ZnVF6 (space group P312) by MACE-MPA-0 (machine-learned potential) → wavenumber of the lowest-lying optical phonon at the Brillouin zone centre (negative if imaginary) 115.5 cm⁻¹
Al4PtSi (space group P4/mmm) by PET-OMat-S (machine-learned potential) → wavenumber of the lowest-lying optical phonon at the Brillouin zone centre (negative if imaginary) 119.2 cm⁻¹
AuAgSr2O4 (space group C2/m), (100) biaxial strain, ε = +0.5% by PBEsol → wavenumber of the lowest-lying optical phonon at the Brillouin zone centre (negative if imaginary) 59.11 cm⁻¹
GaAl2In3N6 (space group C2/m) by PET-OMat-S (machine-learned potential) → wavenumber of the lowest-lying optical phonon at the Brillouin zone centre (negative if imaginary) 122.6 cm⁻¹
BiZn3Sr3As2H3 (space group R3), 5 GPa by PET-OMat-S (machine-learned potential) → wavenumber of the lowest-lying optical phonon at the Brillouin zone centre (negative if imaginary) 70.61 cm⁻¹
Ca2PtAu (space group P4/mmm) by HSE06 → wavenumber of the lowest-lying optical phonon at the Brillouin zone centre (negative if imaginary) 56.66 cm⁻¹
Ta2Cr2C3 (space group C2/m), (010) biaxial strain, ε = +1% by SevenNet-l3i5 (machine-learned potential) → wavenumber of the lowest-lying optical phonon at the Brillouin zone centre (negative if imaginary) 88.59 cm⁻¹
InCsS2 (space group R-3m) by PET-MAD-S 1.6 (machine-learned potential) → wavenumber of the lowest-lying optical phonon at the Brillouin zone centre (negative if imaginary) 55.41 cm⁻¹
RbHS (space group P21/m), under biaxial strain of +1.5% in the (010) plane, other dimensions fixed by r2SCAN+D3(BJ)-ATM → wavenumber of the lowest-lying optical phonon at the Brillouin zone centre (negative if imaginary) 36.10 cm⁻¹, one-third of the trace of the high-frequency dielectric tensor 2.644, isotropically averaged refractive index n(λ → ∞) 1.626
Ga2CuLiO4 (space group P-6m2) by MACE-MPA-0 (machine-learned potential) → wavenumber of the lowest-lying optical phonon at the Brillouin zone centre (negative if imaginary) -196.2 cm⁻¹
CuZn2Ga (space group P4/mmm) by HSE06 → wavenumber of the lowest-lying optical phonon at the Brillouin zone centre (negative if imaginary) 101.5 cm⁻¹
CsClF (space group I4/mmm) by PBEsol → wavenumber of the lowest-lying optical phonon at the Brillouin zone centre (negative if imaginary) 36.03 cm⁻¹, one-third of the trace of the high-frequency dielectric tensor 2.812, isotropically averaged refractive index n(λ → ∞) 1.677, optical birefringence (extraordinary minus ordinary) 0.427
GaZnScHf (space group I-4m2), same cell size and shape as HfTiZnGa by HSE06 → wavenumber of the lowest-lying optical phonon at the Brillouin zone centre (negative if imaginary) 153.7 cm⁻¹
GaNi2Y2 (space group Immm), under biaxial strain of +1.5% in the (001) plane, other dimensions fixed by PBEsol → wavenumber of the lowest-lying optical phonon at the Brillouin zone centre (negative if imaginary) 123.3 cm⁻¹
Ag2RhO2F (space group P-3m1) by optB88-vdW → wavenumber of the lowest-lying optical phonon at the Brillouin zone centre (negative if imaginary) -44.58 cm⁻¹
NbAs (space group I41md), +2% biaxial strain in the (110) plane by PBEsol → wavenumber of the lowest-lying optical phonon at the Brillouin zone centre (negative if imaginary) 142.7 cm⁻¹
Zn2Pd2MgBa (space group P-3m1), under biaxial strain of +1% in the (11-20) plane, other dimensions fixed by PBEsol → wavenumber of the lowest-lying optical phonon at the Brillouin zone centre (negative if imaginary) 58.81 cm⁻¹
CsKAg2O4 (space group C2), -1% biaxial strain in the (001) plane by r²SCAN → wavenumber of the lowest-lying optical phonon at the Brillouin zone centre (negative if imaginary) 55.95 cm⁻¹, one-third of the trace of the high-frequency dielectric tensor 3.716, isotropically averaged refractive index n(λ → ∞) 1.928
β-Ti4Bi2O11, (001) biaxial strain, ε = -1% by PET-OMat-S (machine-learned potential) → wavenumber of the lowest-lying optical phonon at the Brillouin zone centre (negative if imaginary) 17.62 cm⁻¹
Rh2BaGeAs (space group I4mm) by HISS+SOC → wavenumber of the lowest-lying optical phonon at the Brillouin zone centre (negative if imaginary) 81.20 cm⁻¹
C2INO (space group P-1), same cell size and shape as C2BrNO by HSE06+D3 → wavenumber of the lowest-lying optical phonon at the Brillouin zone centre (negative if imaginary) 33.91 cm⁻¹
ordered In0.75Al0.25As0.5Sb0.5 (space group Cmm2), under uniaxial strain of +1% in the [010] direction, other dimensions fixed by SevenNet-l3i5 (machine-learned potential) → wavenumber of the lowest-lying optical phonon at the Brillouin zone centre (negative if imaginary) 42.26 cm⁻¹
Sc2GeTe (space group P63/mmc), +3.6% [11-20] uniaxial strain by r²SCAN → wavenumber of the lowest-lying optical phonon at the Brillouin zone centre (negative if imaginary) 74.40 cm⁻¹
CdMg5S2Se2Te2 (space group P1) by HSE06 → wavenumber of the lowest-lying optical phonon at the Brillouin zone centre (negative if imaginary) 48.75 cm⁻¹